Crystal, Space group, System, Theory, Remark, Result, lab value
fcc Ag, -, -, PBEsol, -, density of states within about 0.2 eV of the Fermi level 0.263 states/eV per atom; mean Fermi velocity 14.19 10⁵ m/s; shear modulus (Hill average) 35.16 GPa; Young's modulus (Hill average) 96.03 GPa; elastic constant C11 144.0 GPa; elastic constant C12 106.6 GPa, "shear modulus = 30.3 GPa (293 K, isotropic aggregate), Young's modulus = 79 GPa (fcc), C11 = 119 GPa (single crystal), C12 = 92 GPa (fcc)"
PtPd3Ge4, Pm, -3% biaxial strain in the (001) plane, PBEsol, -, "density of states within about 0.2 eV of the Fermi level 0.321 states/eV per atom; energy relative to the unstrained cell 17.58 meV/atom; mean in-plane stress, positive in tension -5.994 GPa", -
SnTe4V, -, ultrathin sheet, PBEsol, doubtful, density of states within about 0.2 eV of the Fermi level 0.468 states/eV per atom, -
cubic H2La, -, -, r2SCAN, -, density of states within about 0.2 eV of the Fermi level 0.302 states/eV per atom; mean Fermi velocity 5.365 10⁵ m/s; shear modulus (Hill average) 37.11 GPa; Young's modulus (Hill average) 93.41 GPa; elastic constant C11 94.54 GPa; elastic constant C12 49.54 GPa, -
CKPTi2, "P4mm, no. 99", -, PBE, -, density of states within about 0.2 eV of the Fermi level 0.307 states/eV per atom, -
Ti4CoAlN2, P-6m2, -3% uniaxial strain along [0001], SCAN, -, density of states within about 0.2 eV of the Fermi level 0.697 states/eV per atom, -
GaLuSn, "Imma, no. 74", at a pressure of 1.5 GPa, PBE, -, density of states within about 0.2 eV of the Fermi level 0.501 states/eV per atom, -
ordered NbAs0.25P0.75, "Pmm2, no. 25", -, r2SCAN, -, density of states within about 0.2 eV of the Fermi level 0.127 states/eV per atom, -